According to WC, inverse perovskite La3SnN has a V/N of 25.8 A^3/atom.

According to r²SCAN, Ba3Bi2 (P-3m1) has a V/N of 46.9 A^3/atom.

At the HSEsol+SOC level, Sr2Ag3In (Cm) (at 3 GPa) shows a V/N of 24.5 A^3/atom.

According to PET-OMat-S (machine-learned potential), Mn3Co (Pm-3m) has a V/N of 11.1 A^3/atom.

According to SevenNet-l3i5 (machine-learned potential), ZrCo4Cu (F-43m) has a V/N of 12.8 A^3/atom.

According to vdW-DF-cx, A15 Mo3Sn (Pm-3n) has a V/N of 16.3 A^3/atom.

At the optB86b-vdW level, Ru2GeAl (P4/mmm) shows a V/N of 13.5 A^3/atom.

According to r²SCAN, PdCuSc2 (Fm-3m) has a V/N of 17.5 A^3/atom.

According to r²SCAN, NaY2AgSe4 (P2/m) has a V/N of 24.8 A^3/atom.

At the MACE-MPA-0 (machine-learned potential) level, Pd3PtNi4Ge2Si2 (I4mm) shows a V/N of 13.4 A^3/atom.

At the r²SCAN+rVV10 level, ZrMoTe4 (Pmmn) shows a V/N of 27.9 A^3/atom.

At the TM level, AlB2N3 (Imm2) shows a V/N of 7.2 A^3/atom.